Computed values

Calculations on a neutral vacancy on the hafnium sublattice in baddeleyite-type HfO2 (24-atom cell) with DFT (PBE) yield a M_tot per cell of 4 μB and a largest atomic spin magnetic moment of 0.753 μB.

With DFT (PBE), we obtain for the (10-10) surface of InGa2Al3Sb6 in P31m (6.7 Å film) a mean nearest-neighbor separation of 2.688 Å, a slab thickness between the outermost nuclei of 5.173 Å and a smallest interatomic separation of 2.646 Å.

With PBE+D3(BJ), we obtain for a trigonal Te(0001) slab (6.0 Å film) an ionization potential of 5.49 eV. Experiment gives Te (P3121) an ionisation energy of 4.9 eV (photoemission threshold).

With MACE-MPA-0 (machine-learned potential), we obtain for Co6Fe in R-3m, #166 an atomic volume of 11.1 Å3/atom.